Computed values

LAK on r2SCAN geometries predicts that an O atom (bonded to 2 In and 1 Zn; to 2 In, 1 Ga and 1 Zn without the defect; 1.54 Å from the defect) at interstitial H (charge -1; as a hydroxyl; nearest metals Ga at 2.4 Å, Ga at 2.4 Å, Zn at 2.5 Å, In at 3.1 Å and In at 3.2 Å) in amorphous phase of InGaZnO4 (3 K/ps quench) (remark: such values missed their lab check; a learned potential made the glass; metals trap two of the electrons, and in HSE06 such forms are almost never as stable as charge +1; includes a lasting rearrangement of the glass) has a ¹⁷O quadrupole coupling C_Q (eQV_zz/h) of -2.36 MHz.